Calculated properties

Nb2WMo2S10 in Cm, sheet, 1 layer | r²SCAN+D3(BJ)-ATM | electron work function: 6.0 eV